Computed values

Within HSEsol+SOC, the (010) AuV surface (space group No. 11) (t_film = 5.5 Å) is found to have a computed E_gap of 0.00 eV.

the (010) Sn₂GaAu₂ surface (space group No. 36) (t_film = 6.5 Å) was studied in r2SCAN, where its computed E_gap equals 0.00 eV.